We ran harmonic transition-state theory on rev-vdW-DF2 on breakdown of Ru(PF$_{2}$)(PF$_{3}$)$_{2}$ already adsorbed on ruthenium (0001) into Ru(PF$_{3}$)$_{2}$* and PF$_{2}$* (remark: this method missed its lab check on barriers) and found that its log10 of the forward rate constant in s⁻¹ at 200 °C is 5.0, its log10 of the forward rate constant in s⁻¹ at 300 °C is 6.3, its log10 of the forward rate constant in s⁻¹ at 400 °C is 7.2 and its log10 of the backward rate constant in site⁻¹ s⁻¹ at 300 °C and unit coverages is 8.2. When the reaction CH$_{2}$CCH* + O* → CHCCH* + OH* on the Mo(110) surface is calculated with harmonic transition-state theory on rev-vdW-DF2 (remark: this method missed its lab check on barriers), the log10(k$_{f}$/s⁻¹) at 200 °C, per site at unit coverages is -1.8, the log10(k$_{f}$/s⁻¹) at 300 °C, per site at unit coverages is 0.8, the log10(k$_{f}$/s⁻¹) at 400 °C, per site at unit coverages is 2.6 and the log10 of the backward rate constant in site⁻¹ s⁻¹ at 300 °C and unit coverages is 7.5. When the reaction Rh(C2H5)Cl2* + H* → RhCl2* + C2H6* on Rh(111) is calculated with harmonic transition-state theory on rev-vdW-DF2 (remark: this method missed its lab check on barriers), the log10(k$_{f}$/s⁻¹) at 200 °C, per site at unit coverages is 4.6, the log10(k$_{f}$/s⁻¹) at 300 °C, per site at unit coverages is 6.1, the log10(k$_{f}$/s⁻¹) at 400 °C, per site at unit coverages is 7.2 and the log10 of the backward rate constant in site⁻¹ s⁻¹ at 300 °C and unit coverages is 5.2.